Computed values

Within r2SCAN, Y3Pd7Ge4 [C2/m] is found to have a resistivity times mean free path along worst axis of 28.8 ×10⁻¹⁶ Ω m².

Within r2SCAN, WFe6Al5 [Cmmm] is found to have a resistivity times mean free path along worst axis of 36.5 ×10⁻¹⁶ Ω m².

Within r2SCAN, Sc4NiAl3 [P4/mmm] is found to have a resistivity times mean free path along worst axis of 24.5 ×10⁻¹⁶ Ω m².

YFeGe2 [Pnma] was studied in r2SCAN, where its resistivity times mean free path along worst axis equals 40.6 ×10⁻¹⁶ Ω m².

iridium ditelluride [C2] was studied in r2SCAN+rVV10, where its resistivity times mean free path along worst axis equals 183 ×10⁻¹⁶ Ω m².

Ba3PaO6 [R-3] was studied in r2SCAN, where its resistivity times mean free path along worst axis equals 177 ×10⁻¹⁶ Ω m² and its spin polarisation of current equals -100 %.

SrPt2InSb [P21/m] was studied in r2SCAN, where its resistivity times mean free path along worst axis equals 21.5 ×10⁻¹⁶ Ω m².

Ti5Al2C2N [R-3m] was studied in r2SCAN, where its resistivity times mean free path along worst axis equals 46.0 ×10⁻¹⁶ Ω m².

HfIrGa [P-62m] was studied in r2SCAN, where its resistivity times mean free path along worst axis equals 46.8 ×10⁻¹⁶ Ω m² and its spin polarisation of current equals 12 %.

LaGa2 [P6/mmm] was studied in r2SCAN, where its resistivity times mean free path along worst axis equals 24.3 ×10⁻¹⁶ Ω m².

Within r2SCAN, BaRhSn [P4/nmm] is found to have a resistivity times mean free path along worst axis of 25.0 ×10⁻¹⁶ Ω m².

Ag6MnBr12 [R-3] was studied in r2SCAN+U+rVV10, where its resistivity times mean free path along worst axis equals 122 ×10⁻¹⁶ Ω m² and its spin polarisation of current equals -6 %.